{"formula": "a-InGaZnO4 (cooling rate 3 K/ps)", "case": "Ga atom (bonded to 5 O; 2.11 Å from the defect) at an O vacancy holding two H (charge +2; as one H on metal and a hydroxyl; the missing O was bonded to 3 Ga; nearest metals Ga at 1.6 Å, Ga at 2.1 Å, Ga at 2.7 Å, Ga at 2.9 Å and In at 3.4 Å)", "xc": "LAK on r²SCAN geometries", "remark": "such values missed their lab check; a learned potential made the glass; includes a lasting rearrangement of the glass", "⁷¹Ga QCC (C_Q) [MHz]": 22.3}